Calculated properties

When Mg3ZnO4 (P-6m2, no. 187) ([11-20] axis strained uniaxially by +2%) is calculated with PET-OMAD-S (machine-learned potential), the energy relative to the unstrained cell is 1.093 meV/atom and the uniaxial stress, positive in tension is 1.580 GPa.

We ran DFT-PBEsol on K2NaBi (P6_3/mmc, no. 194) (-3% biaxial strain in (0001), no Poisson relaxation) and found that its energy relative to the unstrained cell is 8.826 meV/atom and its mean in-plane stress, positive in tension is -1.311 GPa.

When SrClBr (R-3m, no. 166) (+0.5% equibiaxial strain in (11-20)) is calculated with DFT-r2SCAN, the energy relative to the unstrained cell is 0.214 meV/atom and the mean in-plane stress, positive in tension is 0.217 GPa.

When In2Ga2As3Sb (P3m1, no. 156) (+0.5% equibiaxial strain in (0001)) is calculated with GFN1-xTB (tight binding), the energy relative to the unstrained cell is 0.377 meV/atom and the mean in-plane stress, positive in tension is 0.451 GPa.

We ran revPBE0 on HgZn3STe3 (P3m1, no. 156) (+2.4% equibiaxial strain in (10-10)) and found that its energy relative to the unstrained cell is 8.790 meV/atom and its mean in-plane stress, positive in tension is 2.004 GPa.

When GaAl3AsSb3 (R3m, no. 160) ([1-100] axis strained uniaxially by +3%) is calculated with PET-OMat-S+D3(BJ) (machine-learned potential), the energy relative to the unstrained cell is 6.095 meV/atom and the uniaxial stress, positive in tension is 2.382 GPa.

We ran DFT-PBEsol on YAl2 (P6/mmm, no. 191) (+2% biaxial strain in (0001), no Poisson relaxation) (remark: doubtful) and found that its energy relative to the unstrained cell is 10.46 meV/atom.

We ran DFT-PBEsol on InGaZnO4 (R3m, no. 160) (+1% equibiaxial strain in (0001)) and found that its energy relative to the unstrained cell is 1.746 meV/atom and its mean in-plane stress, positive in tension is 2.543 GPa.

We ran DFT (LDA) on rocksalt AlN ([111] axis strained uniaxially by +0.8%) and found that its energy relative to the unstrained cell is 0.986 meV/atom and its uniaxial stress, positive in tension is 5.547 GPa.

We ran DFT-r2SCAN on Al5P3As2 (R3m, no. 160) (-1.2% equibiaxial strain in (0001)) and found that its energy relative to the unstrained cell is 3.790 meV/atom and its mean in-plane stress, positive in tension is -2.388 GPa.

When fluorite-type SrCl2 (Fm-3m, no. 225) (uniaxially strained by -2.4% along [110], zero transverse strain) is calculated with MACE-MPA-0+D3(BJ) (machine-learned potential), the energy relative to the unstrained cell is 3.238 meV/atom and the uniaxial stress, positive in tension is -1.540 GPa.

When GaAl2P2As (P3m1) (+1% uniaxial strain along [11-20]) is calculated with PBEsol+D3(BJ), the energy relative to the unstrained cell is 0.753 meV/atom and the uniaxial stress, positive in tension is 1.181 GPa.

When L1₂-ordered Pt3Ag (uniaxially strained by +1.6% along [001], zero transverse strain) is calculated with PET-OMat-S (machine-learned potential), the energy relative to the unstrained cell is 3.004 meV/atom and the uniaxial stress, positive in tension is 3.720 GPa.

We ran r2SCAN+rVV10 on Pb2O3 (P21/c) (+3% uniaxial strain along [100]) and found that its energy relative to the unstrained cell is 4.883 meV/atom and its uniaxial stress, positive in tension is 3.365 GPa.

We ran PET-MAD-S 1.6 (machine-learned potential) on Cd2STe (P-4m2) (+2.4% uniaxial strain along [100]) and found that its energy relative to the unstrained cell is 1.827 meV/atom and its uniaxial stress, positive in tension is 0.862 GPa.

When Ga3P2As (P3m1, no. 156) (-2.25% equibiaxial strain in (0001)) is calculated with GFN1-xTB (tight binding), the energy relative to the unstrained cell is 10.93 meV/atom and the mean in-plane stress, positive in tension is -3.503 GPa.